Ra2S2SeSr (No. 15) | r2SCAN meta-GGA | transverse sound velocity v_t of the polycrystalline aggregate 2.109 km/s | Debye temperature from elastic constants 213.9 K
BaCdSe4Ti (No. 125) | DFT-LDA | calculated band gap 1.44 eV
Al3BN2P2 (No. 115), (001) in-plane biaxial strain of +2.4% | HSE06 hybrid DFT (remark: without LO-TO splitting) | highest-frequency Γ mode without LO–TO splitting 722 cm-1
Au2Pd2SbSn (No. 107) | GGA-PBEsol | compression modulus 126 GPa
Cl2Fr3H (No. 164) | AM05 | volume 42.6 Å³/atom
BCoZn (No. 129) | AM05 (remark: doubtful: it includes the strain energy of another functional's geometry) | formation energy per atom -0.13 eV atom⁻¹
BaLaZn2Si2 (C2/m) | r²SCAN+SOC | calculated band gap 0.00 eV
Al2NP (Cm), -1% uniaxial strain along [100] | sX-LDA | calculated min. direct gap 0.587 eV